First-principles data

We ran PBEsol on Mg2Si (Fm-3m) (remark: doubtful: the gap is so narrow that the bands may be crossed or inverted) and found that its calculated band gap Eg is 0.12 eV. When it is measured, the band gap is 0.77 eV (cubic).
When Cl₃InK (R3) is calculated with DD-r²SCANH, the calculated band gap Eg is 4.39 eV.